Computed values

PBE+D3(BJ) predicts that Ta3WS8 in Imm2 (+1.2% biaxial strain in the (010) plane) (remark: doubtful) has a near-Fermi-level density of states (DOS, window half-width ≈ 0.4 eV) of 0.509 states/eV per atom.

hybrid DFT (HSE06) predicts that antifluorite K<sub>2</sub>Te (at p = 4 GPa) has a calculated band-gap energy of 3.31 eV.